Simulation summary

r²SCAN-D4//ωB97X-D3(BJ) gives gaseous ZrCl2(OH)⁻ (singlet, anion of: dichloro(hydroxo)zirconium) a triplet energy relative to the singlet (without ZPE) of 0.09 eV.
ωB97M-V//ωB97X-D3(BJ) gives gaseous Hf(MeCp)⁺ (singlet, cation of: (methylcyclopentadienyl)hafnium) (remark: a ground state's spin is unsure; spin-contaminated) a triplet energy relative to the singlet (without ZPE) of 0.15 eV.
PBE0-D3(BJ)//ωB97X-D3(BJ) gives gaseous W(OH)3⁺ (singlet, cation of: trihydroxotungsten) a triplet energy relative to the singlet (without ZPE) of 0.22 eV.
PBE0-D3(BJ)//ωB97X-D3(BJ) predicts that gaseous Co(SiH3)(CO)3 (name: tricarbonyl(silyl)cobalt) has a triplet energy relative to the singlet (without ZPE) of 0.39 eV.
PBE0-D3(BJ)//ωB97X-D3(BJ) gives gaseous HfH2F⁻ (singlet, anion of: fluorodihydridohafnium) a triplet energy relative to the singlet (without ZPE) of 0.15 eV.
B2GP-PLYP-D3(BJ)//ωB97X-D3(BJ) predicts that gaseous Rh(C2H4)2⁺ (singlet, cation of: bis(ethylene)rhodium) (remark: a ground state's spin is unsure) has a triplet energy relative to the singlet (without ZPE) of 0.29 eV.
ωB97M-V//ωB97X-D3(BJ) gives gaseous TaCl2(OH) (name: dichloro(hydroxo)tantalum) (remark: a ground state's spin is unsure; spin-contaminated) a triplet energy relative to the singlet (without ZPE) of 0.14 eV.
r²SCAN-D4//ωB97X-D3(BJ) predicts that gaseous PtCl3⁺ (singlet, cation of: platinum trichloride) has a triplet energy relative to the singlet (without ZPE) of 0.05 eV.
PBE0-D3(BJ)//ωB97X-D3(BJ) gives gaseous Ir(CO)2⁺ (singlet, cation of: dicarbonyliridium) (remark: a ground state's spin is unsure; the ion may have a lower form) a triplet energy relative to the singlet (without ZPE) of 0.29 eV.
B2GP-PLYP-D3(BJ)//ωB97X-D3(BJ) gives gaseous Ru(CO)(PF3) (name: carbonyl(trifluorophosphine)ruthenium) (remark: a ground state's spin is unsure) a triplet energy relative to the singlet (without ZPE) of 0.41 eV.
B2GP-PLYP-D3(BJ)//ωB97X-D3(BJ) predicts that gaseous RuO2 (name: ruthenium dioxide) has a triplet energy relative to the singlet (without ZPE) of 0.44 eV.
r²SCAN-D4//ωB97X-D3(BJ) predicts that gaseous Rh(OH)2⁺ (singlet, cation of: dihydroxorhodium) (remark: a ground state's spin is unsure) has a triplet energy relative to the singlet (without ZPE) of 0.04 eV and a singlet → quintet electronic energy change ΔE of 0.08 eV.
r²SCAN-D4//ωB97X-D3(BJ) gives gaseous Ni(allyl)⁺ (singlet, cation of: (allyl)nickel) a triplet energy relative to the singlet (without ZPE) of 0.74 eV.
ωB97M-V//ωB97X-D3(BJ) gives gaseous ScF2⁻ (singlet, anion of: scandium difluoride) a triplet energy relative to the singlet (without ZPE) of 0.60 eV.
r²SCAN-D4//ωB97X-D3(BJ) gives gaseous Ta(NtBu)H (name: (tert-butylimido)hydridotantalum) (remark: a ground state's spin is unsure; lacks the spin-orbit correction) a triplet energy relative to the singlet (without ZPE) of -0.01 eV.
r²SCAN-D4//ωB97X-D3(BJ) predicts that gaseous WSF3⁻ (singlet, anion of: trifluorosulfidotungsten) has a triplet energy relative to the singlet (without ZPE) of 0.19 eV.
ωB97M-V//ωB97X-D3(BJ) predicts that gaseous Ru(CO)2(CNMe) (name: dicarbonyl(methyl isocyanide)ruthenium) has a triplet energy relative to the singlet (without ZPE) of 0.34 eV.
PBE0-D3(BJ)//ωB97X-D3(BJ) predicts that gaseous HfCpCl (name: chloro(cyclopentadienyl)hafnium) (remark: a ground state's spin is unsure) has a triplet energy relative to the singlet (without ZPE) of 0.03 eV.
B2GP-PLYP-D3(BJ)//ωB97X-D3(BJ) predicts that gaseous HfEtCl (name: chloro(ethyl)hafnium) (remark: the spin-orbit correction may lower a closed shell slightly too much) has a triplet energy relative to the singlet (without ZPE) of 0.54 eV.
B2GP-PLYP-D3(BJ)//ωB97X-D3(BJ) predicts that gaseous TaCl2(OEt) (name: dichloro(ethoxo)tantalum) has a triplet energy relative to the singlet (without ZPE) of 0.13 eV.
PBE0-D3(BJ)//ωB97X-D3(BJ) gives gaseous HfF(NH3)⁺ (singlet, cation of: amminefluorohafnium) a triplet energy relative to the singlet (without ZPE) of 0.15 eV.
ωB97M-V//ωB97X-D3(BJ) predicts that gaseous ZrMeCl2⁻ (singlet, anion of: dichloro(methyl)zirconium) (remark: a ground state's spin is unsure) has a triplet energy relative to the singlet (without ZPE) of 0.14 eV.
r²SCAN-D4//ωB97X-D3(BJ) predicts that gaseous Rh(dmae)2⁺ (singlet, cation of: bis(2-dimethylaminoethoxo)rhodium) has a triplet energy relative to the singlet (without ZPE) of 0.06 eV.
B2GP-PLYP-D3(BJ)//ωB97X-D3(BJ) predicts that gaseous TaO(OMe) (name: methoxooxotantalum) has a triplet energy relative to the singlet (without ZPE) of 0.37 eV.
ωB97M-V//ωB97X-D3(BJ) gives gaseous Rh(OAc)2⁻ (singlet, anion of: bis(acetato)rhodium) a triplet energy relative to the singlet (without ZPE) of 0.32 eV.
ωB97M-V//ωB97X-D3(BJ) predicts that gaseous Ta(O)Me (name: methyloxotantalum) (remark: spin-contaminated) has a triplet energy relative to the singlet (without ZPE) of 0.15 eV.
ωB97M-V//ωB97X-D3(BJ) predicts that gaseous HfClBr2⁻ (singlet, anion of: dibromochlorohafnium) has a triplet energy relative to the singlet (without ZPE) of 0.42 eV.
r²SCAN-D4//ωB97X-D3(BJ) predicts that gaseous Ti(NMe2)2(OH)⁻ (singlet, anion of: bis(dimethylamido)(hydroxo)titanium) (remark: a ground state's spin is unsure) has a triplet energy relative to the singlet (without ZPE) of 0.03 eV.
B2GP-PLYP-D3(BJ)//ωB97X-D3(BJ) predicts that gaseous Me-amd⁺ (singlet, rearranged, cation of: the neutral radical of the N,N'-dimethylacetamidinato ligand) has a triplet energy relative to the singlet (without ZPE) of 0.55 eV.
PBE0-D3(BJ)//ωB97X-D3(BJ) predicts that gaseous IrOCl (name: chlorooxoiridium) has a triplet energy relative to the singlet (without ZPE) of 0.29 eV.
B2GP-PLYP-D3(BJ)//ωB97X-D3(BJ) gives gaseous RuBr4 (name: ruthenium tetrabromide) a triplet energy relative to the singlet (without ZPE) of 0.41 eV and a singlet → quintet electronic energy change ΔE of 0.40 eV.
r²SCAN-D4//ωB97X-D3(BJ) predicts that gaseous TaMe3 (name: trimethyltantalum) (remark: a ground state's spin is unsure) has a triplet energy relative to the singlet (without ZPE) of 0.06 eV.